Computed values

HSE06 + SOC predicts that electrons in the conduction band of monoclinic Ag2 Cd1 Se3 Si1 Te1 (No. 8) has an absolute Seebeck coefficient S(T = 900 K) at doping level N = 1e+18 cm⁻³ of -390 μV/K, an absolute Seebeck coefficient S(T = 900 K) at doping level N = 1e+19 cm⁻³ of -204 μV/K and an absolute Seebeck coefficient S(T = 900 K) at doping level N = 1e+20 cm⁻³ of -80 μV/K.
r2SCAN + SOC predicts that valence-band holes in monoclinic F8 Sn1 Y2 (No. 12) has an absolute Seebeck coefficient S(T = 900 K) at doping level N = 1e+18 cm⁻³ of 753 μV/K, an absolute Seebeck coefficient S(T = 900 K) at doping level N = 1e+19 cm⁻³ of 554 μV/K, an absolute Seebeck coefficient S(T = 900 K) at doping level N = 1e+20 cm⁻³ of 356 μV/K and an absolute Seebeck coefficient S(T = 900 K) at doping level N = 1e+21 cm⁻³ of 159 μV/K.
r2SCAN + SOC gives electrons in Mg3BN3 (P63/mmc) an absolute Seebeck coefficient S(T = 900 K) at doping level N = 1e+18 cm⁻³ of -506 μV/K, an absolute Seebeck coefficient S(T = 900 K) at doping level N = 1e+19 cm⁻³ of -310 μV/K and an absolute Seebeck coefficient S(T = 900 K) at doping level N = 1e+20 cm⁻³ of -130 μV/K.
r2SCAN + SOC gives holes in In2AlSb3 (I-4m2) (remark: The undoped crystal's own electrons and holes change the coefficient by 10 μV/K or more up to 10¹⁹ per cm³ at 900 K, and the second set's often at heavier doping and lower temperature too. Those values hang on the gap, and on giving electrons and holes the same relaxation time. r2SCAN usually makes a gap too narrow. HSE06 gives these bands a gap of 0.70 eV) an absolute Seebeck coefficient S(T = 900 K) at doping level N = 1e+18 cm⁻³ of 124 μV/K, an absolute Seebeck coefficient S(T = 900 K) at doping level N = 1e+19 cm⁻³ of 366 μV/K, an absolute Seebeck coefficient S(T = 900 K) at doping level N = 1e+20 cm⁻³ of 197 μV/K and an absolute Seebeck coefficient S(T = 900 K) at doping level N = 1e+21 cm⁻³ of 75 μV/K.
r2SCAN + SOC gives valence-band holes in hexagonal Au1 Ge1 Pr1 (No. 186) (remark: The undoped crystal's own electrons and holes change the coefficient by 10 μV/K or more up to 10²¹ per cm³ at 300 K, up to 10²¹ at 600 K and up to 10²¹ at 900 K, and the second set's often at heavier doping and lower temperature too. Those values, of which some even have their sign reversed, hang on the overlap, and on giving electrons and holes the same relaxation time. r2SCAN can close a real gap. In the DFT code and without spin-orbit coupling, HSE06 gives these bands no gap) an absolute Seebeck coefficient S(T = 900 K) at doping level N = 1e+18 cm⁻³ of -14 μV/K, an absolute Seebeck coefficient S(T = 900 K) at doping level N = 1e+19 cm⁻³ of -14 μV/K, an absolute Seebeck coefficient S(T = 900 K) at doping level N = 1e+20 cm⁻³ of -13 μV/K and an absolute Seebeck coefficient S(T = 900 K) at doping level N = 1e+21 cm⁻³ of 2 μV/K.
HSE predicts that holes in TbS2 (P21/c) has an absolute Seebeck coefficient S(T = 900 K) at doping level N = 1e+18 cm⁻³ of 657 μV/K, an absolute Seebeck coefficient S(T = 900 K) at doping level N = 1e+19 cm⁻³ of 477 μV/K, an absolute Seebeck coefficient S(T = 900 K) at doping level N = 1e+20 cm⁻³ of 279 μV/K and an absolute Seebeck coefficient S(T = 900 K) at doping level N = 1e+21 cm⁻³ of 88 μV/K.
HSE06 + SOC predicts that electrons in the conduction band of rhombohedral ordered Hg$_{0.5}$Cd$_{0.5}$Te$_{0.5}$S$_{0.5}$ (No. 160) has an absolute Seebeck coefficient S(T = 900 K) at doping level N = 1e+18 cm⁻³ of -36 μV/K and an absolute Seebeck coefficient S(T = 900 K) at doping level N = 1e+19 cm⁻³ of -90 μV/K.
HSE06 + SOC predicts that electrons in the conduction band of defect chalcopyrite ZnAl$_{2}$Te$_{4}$ has an absolute Seebeck coefficient S(T = 900 K) at doping level N = 1e+18 cm⁻³ of -644 μV/K, an absolute Seebeck coefficient S(T = 900 K) at doping level N = 1e+19 cm⁻³ of -448 μV/K, an absolute Seebeck coefficient S(T = 900 K) at doping level N = 1e+20 cm⁻³ of -263 μV/K and an absolute Seebeck coefficient S(T = 900 K) at doping level N = 1e+21 cm⁻³ of -121 μV/K.
r2SCAN + SOC gives holes in CaY2Te4 (P2/m) (remark: The undoped crystal's own electrons and holes change the coefficient by 10 μV/K or more up to 10¹⁹ per cm³ at 900 K, and the second set's often at heavier doping and lower temperature too. Those values hang on the gap, and on giving electrons and holes the same relaxation time. r2SCAN usually makes a gap too narrow. HSE06 gives these bands a gap of 0.90 eV) an absolute Seebeck coefficient S(T = 900 K) at doping level N = 1e+18 cm⁻³ of 93 μV/K, an absolute Seebeck coefficient S(T = 900 K) at doping level N = 1e+19 cm⁻³ of 368 μV/K, an absolute Seebeck coefficient S(T = 900 K) at doping level N = 1e+20 cm⁻³ of 211 μV/K and an absolute Seebeck coefficient S(T = 900 K) at doping level N = 1e+21 cm⁻³ of 71 μV/K.
r2SCAN + SOC gives electrons in the conduction band of normal spinel Mg$_{2}$SnO$_{4}$ (No. 227) an absolute Seebeck coefficient S(T = 900 K) at doping level N = 1e+18 cm⁻³ of -490 μV/K, an absolute Seebeck coefficient S(T = 900 K) at doping level N = 1e+19 cm⁻³ of -295 μV/K and an absolute Seebeck coefficient S(T = 900 K) at doping level N = 1e+20 cm⁻³ of -124 μV/K.
HSE06 + SOC gives electrons in AuScSnTe3 (P21/m) an absolute Seebeck coefficient S(T = 900 K) at doping level N = 1e+18 cm⁻³ of 50 μV/K, an absolute Seebeck coefficient S(T = 900 K) at doping level N = 1e+19 cm⁻³ of -230 μV/K, an absolute Seebeck coefficient S(T = 900 K) at doping level N = 1e+20 cm⁻³ of -284 μV/K and an absolute Seebeck coefficient S(T = 900 K) at doping level N = 1e+21 cm⁻³ of -118 μV/K.
HSE06 + SOC gives valence-band holes in stillwellite-type BaBPO$_{5}$ an absolute Seebeck coefficient S(T = 900 K) at doping level N = 1e+18 cm⁻³ of 727 μV/K, an absolute Seebeck coefficient S(T = 900 K) at doping level N = 1e+19 cm⁻³ of 529 μV/K, an absolute Seebeck coefficient S(T = 900 K) at doping level N = 1e+20 cm⁻³ of 330 μV/K and an absolute Seebeck coefficient S(T = 900 K) at doping level N = 1e+21 cm⁻³ of 130 μV/K.
HSE06 + SOC predicts that electrons in the conduction band of orthorhombic O4 Sb1 Sc1 (No. 65) has an absolute Seebeck coefficient S(T = 900 K) at doping level N = 1e+18 cm⁻³ of -514 μV/K, an absolute Seebeck coefficient S(T = 900 K) at doping level N = 1e+19 cm⁻³ of -318 μV/K and an absolute Seebeck coefficient S(T = 900 K) at doping level N = 1e+20 cm⁻³ of -142 μV/K.
HSE06 + SOC gives electrons in the conduction band of cubic F6 K1 Rb2 Rh1 (No. 225) an absolute Seebeck coefficient S(T = 900 K) at doping level N = 1e+18 cm⁻³ of -815 μV/K, an absolute Seebeck coefficient S(T = 900 K) at doping level N = 1e+19 cm⁻³ of -617 μV/K, an absolute Seebeck coefficient S(T = 900 K) at doping level N = 1e+20 cm⁻³ of -418 μV/K and an absolute Seebeck coefficient S(T = 900 K) at doping level N = 1e+21 cm⁻³ of -219 μV/K.
HSE06 + SOC predicts that holes in Ca5MgSe6 (C2/m) has an absolute Seebeck coefficient S(T = 900 K) at doping level N = 1e+18 cm⁻³ of 635 μV/K, an absolute Seebeck coefficient S(T = 900 K) at doping level N = 1e+19 cm⁻³ of 437 μV/K, an absolute Seebeck coefficient S(T = 900 K) at doping level N = 1e+20 cm⁻³ of 246 μV/K and an absolute Seebeck coefficient S(T = 900 K) at doping level N = 1e+21 cm⁻³ of 98 μV/K.
HSE06 + SOC predicts that valence-band holes in orthorhombic Au1 In1 S3 Sn1 (No. 63) has an absolute Seebeck coefficient S(T = 900 K) at doping level N = 1e+18 cm⁻³ of 604 μV/K, an absolute Seebeck coefficient S(T = 900 K) at doping level N = 1e+19 cm⁻³ of 410 μV/K, an absolute Seebeck coefficient S(T = 900 K) at doping level N = 1e+20 cm⁻³ of 219 μV/K and an absolute Seebeck coefficient S(T = 900 K) at doping level N = 1e+21 cm⁻³ of 85 μV/K.
HSE06 + SOC gives electrons in the conduction band of orthorhombic Al5 P3 S3 (No. 25) an absolute Seebeck coefficient S(T = 900 K) at doping level N = 1e+18 cm⁻³ of -619 μV/K, an absolute Seebeck coefficient S(T = 900 K) at doping level N = 1e+19 cm⁻³ of -421 μV/K, an absolute Seebeck coefficient S(T = 900 K) at doping level N = 1e+20 cm⁻³ of -233 μV/K and an absolute Seebeck coefficient S(T = 900 K) at doping level N = 1e+21 cm⁻³ of -82 μV/K.
r2SCAN + SOC predicts that electrons in the conduction band of johachidolite CaAlB$_{3}$O$_{7}$ has an absolute Seebeck coefficient S(T = 900 K) at doping level N = 1e+18 cm⁻³ of -653 μV/K, an absolute Seebeck coefficient S(T = 900 K) at doping level N = 1e+19 cm⁻³ of -456 μV/K, an absolute Seebeck coefficient S(T = 900 K) at doping level N = 1e+20 cm⁻³ of -265 μV/K and an absolute Seebeck coefficient S(T = 900 K) at doping level N = 1e+21 cm⁻³ of -114 μV/K.
r2SCAN + SOC predicts that holes in Cu2CdGeSe2S2 (Fmm2) (remark: The undoped crystal's own electrons and holes change the coefficient by 10 μV/K or more up to 10¹⁸ per cm³ at 600 K and up to 10¹⁹ at 900 K, and the second set's often at heavier doping and lower temperature too. Those values, of which some even have their sign reversed, hang on the gap, and on giving electrons and holes the same relaxation time. r2SCAN usually makes a gap too narrow. HSE06 gives these bands a gap of 1.19 eV) has an absolute Seebeck coefficient S(T = 900 K) at doping level N = 1e+18 cm⁻³ of -138 μV/K, an absolute Seebeck coefficient S(T = 900 K) at doping level N = 1e+19 cm⁻³ of 296 μV/K, an absolute Seebeck coefficient S(T = 900 K) at doping level N = 1e+20 cm⁻³ of 361 μV/K and an absolute Seebeck coefficient S(T = 900 K) at doping level N = 1e+21 cm⁻³ of 183 μV/K.
r2SCAN + SOC gives valence-band holes in tetragonal Hf3 Ni4 Sb4 (No. 121) (remark: The undoped crystal's own electrons and holes change the coefficient by 10 μV/K or more up to 10¹⁸ per cm³ at 600 K and up to 10¹⁹ at 900 K, and the second set's often at heavier doping and lower temperature too. Those values, of which some even have their sign reversed, hang on the gap, and on giving electrons and holes the same relaxation time. HSE06 gives these bands a gap of 0.84 eV) an absolute Seebeck coefficient S(T = 900 K) at doping level N = 1e+18 cm⁻³ of -41 μV/K, an absolute Seebeck coefficient S(T = 900 K) at doping level N = 1e+19 cm⁻³ of 379 μV/K, an absolute Seebeck coefficient S(T = 900 K) at doping level N = 1e+20 cm⁻³ of 372 μV/K and an absolute Seebeck coefficient S(T = 900 K) at doping level N = 1e+21 cm⁻³ of 181 μV/K.
r2SCAN + SOC predicts that electrons in the conduction band of monoclinic Cu2 In2 S5 Zn1 (No. 8) (remark: The undoped crystal's own electrons and holes change the coefficient by 10 μV/K or more up to 10¹⁸ per cm³ at 600 K and up to 10¹⁹ at 900 K, and the second set's often at heavier doping and lower temperature too. Those values hang on the gap, and on giving electrons and holes the same relaxation time. r2SCAN usually makes a gap too narrow. HSE06 gives these bands a gap of 1.17 eV) has an absolute Seebeck coefficient S(T = 900 K) at doping level N = 1e+18 cm⁻³ of -150 μV/K, an absolute Seebeck coefficient S(T = 900 K) at doping level N = 1e+19 cm⁻³ of -168 μV/K and an absolute Seebeck coefficient S(T = 900 K) at doping level N = 1e+20 cm⁻³ of -79 μV/K.
r2SCAN + SOC gives electrons in the conduction band of orthorhombic Bi2 O5 Ti1 (No. 62) an absolute Seebeck coefficient S(T = 900 K) at doping level N = 1e+18 cm⁻³ of -756 μV/K, an absolute Seebeck coefficient S(T = 900 K) at doping level N = 1e+19 cm⁻³ of -558 μV/K, an absolute Seebeck coefficient S(T = 900 K) at doping level N = 1e+20 cm⁻³ of -360 μV/K and an absolute Seebeck coefficient S(T = 900 K) at doping level N = 1e+21 cm⁻³ of -164 μV/K.
HSE06 + SOC predicts that electrons in the conduction band of tetragonal ordered CuIn$_{0.5}$Al$_{0.5}$Se$_{2}$ (No. 121) has an absolute Seebeck coefficient S(T = 900 K) at doping level N = 1e+18 cm⁻³ of -395 μV/K, an absolute Seebeck coefficient S(T = 900 K) at doping level N = 1e+19 cm⁻³ of -209 μV/K and an absolute Seebeck coefficient S(T = 900 K) at doping level N = 1e+20 cm⁻³ of -94 μV/K.
r2SCAN + SOC gives electrons in the conduction band of rhombohedral F6 Mg1 Sn1 (No. 148) an absolute Seebeck coefficient S(T = 900 K) at doping level N = 1e+18 cm⁻³ of -586 μV/K, an absolute Seebeck coefficient S(T = 900 K) at doping level N = 1e+19 cm⁻³ of -388 μV/K, an absolute Seebeck coefficient S(T = 900 K) at doping level N = 1e+20 cm⁻³ of -199 μV/K and an absolute Seebeck coefficient S(T = 900 K) at doping level N = 1e+21 cm⁻³ of -62 μV/K.
HSE06 + SOC predicts that electrons in orthorhombic TiNiSi (Pnma) has an absolute Seebeck coefficient S(T = 900 K) at doping level N = 1e+18 cm⁻³ of -17 μV/K, an absolute Seebeck coefficient S(T = 900 K) at doping level N = 1e+19 cm⁻³ of -17 μV/K, an absolute Seebeck coefficient S(T = 900 K) at doping level N = 1e+20 cm⁻³ of -24 μV/K and an absolute Seebeck coefficient S(T = 900 K) at doping level N = 1e+21 cm⁻³ of -62 μV/K.
r2SCAN + SOC gives valence-band holes in orthorhombic Dy1 I1 S1 (No. 59) an absolute Seebeck coefficient S(T = 900 K) at doping level N = 1e+18 cm⁻³ of 720 μV/K, an absolute Seebeck coefficient S(T = 900 K) at doping level N = 1e+19 cm⁻³ of 522 μV/K, an absolute Seebeck coefficient S(T = 900 K) at doping level N = 1e+20 cm⁻³ of 325 μV/K and an absolute Seebeck coefficient S(T = 900 K) at doping level N = 1e+21 cm⁻³ of 141 μV/K.
HSE06 + SOC predicts that valence-band holes in tetragonal O1 S4 Sr5 (No. 79) has an absolute Seebeck coefficient S(T = 900 K) at doping level N = 1e+18 cm⁻³ of 745 μV/K, an absolute Seebeck coefficient S(T = 900 K) at doping level N = 1e+19 cm⁻³ of 547 μV/K, an absolute Seebeck coefficient S(T = 900 K) at doping level N = 1e+20 cm⁻³ of 352 μV/K and an absolute Seebeck coefficient S(T = 900 K) at doping level N = 1e+21 cm⁻³ of 175 μV/K.
HSE06 + SOC predicts that electrons in Y3Ag3TeS8 (R-3m) has an absolute Seebeck coefficient S(T = 900 K) at doping level N = 1e+18 cm⁻³ of -651 μV/K, an absolute Seebeck coefficient S(T = 900 K) at doping level N = 1e+19 cm⁻³ of -453 μV/K, an absolute Seebeck coefficient S(T = 900 K) at doping level N = 1e+20 cm⁻³ of -257 μV/K and an absolute Seebeck coefficient S(T = 900 K) at doping level N = 1e+21 cm⁻³ of -73 μV/K.
r2SCAN + SOC gives electrons in the conduction band of triclinic B2 O6 Zn3 (No. 2) an absolute Seebeck coefficient S(T = 900 K) at doping level N = 1e+18 cm⁻³ of -535 μV/K, an absolute Seebeck coefficient S(T = 900 K) at doping level N = 1e+19 cm⁻³ of -339 μV/K and an absolute Seebeck coefficient S(T = 900 K) at doping level N = 1e+20 cm⁻³ of -158 μV/K.
HSE06 + SOC predicts that electrons in the conduction band of orthorhombic Br1 S1 Sb1 (No. 62) has an absolute Seebeck coefficient S(T = 900 K) at doping level N = 1e+18 cm⁻³ of -662 μV/K, an absolute Seebeck coefficient S(T = 900 K) at doping level N = 1e+19 cm⁻³ of -464 μV/K, an absolute Seebeck coefficient S(T = 900 K) at doping level N = 1e+20 cm⁻³ of -266 μV/K and an absolute Seebeck coefficient S(T = 900 K) at doping level N = 1e+21 cm⁻³ of -80 μV/K.
HSE06 + SOC gives valence-band holes in rhombohedral ordered Ba$_{0.5}$Sr$_{0.5}$SeO$_{4}$ (No. 148) (remark: The holes are so heavy that they may hop rather than move in bands, which the calculation assumes) an absolute Seebeck coefficient S(T = 900 K) at doping level N = 1e+18 cm⁻³ of 880 μV/K, an absolute Seebeck coefficient S(T = 900 K) at doping level N = 1e+19 cm⁻³ of 682 μV/K, an absolute Seebeck coefficient S(T = 900 K) at doping level N = 1e+20 cm⁻³ of 484 μV/K and an absolute Seebeck coefficient S(T = 900 K) at doping level N = 1e+21 cm⁻³ of 286 μV/K.
r2SCAN + SOC gives electrons in the conduction band of triclinic TlC$_{3}$H$_{2}$S (No. 2) an absolute Seebeck coefficient S(T = 900 K) at doping level N = 1e+18 cm⁻³ of -688 μV/K, an absolute Seebeck coefficient S(T = 900 K) at doping level N = 1e+19 cm⁻³ of -490 μV/K, an absolute Seebeck coefficient S(T = 900 K) at doping level N = 1e+20 cm⁻³ of -298 μV/K and an absolute Seebeck coefficient S(T = 900 K) at doping level N = 1e+21 cm⁻³ of -126 μV/K.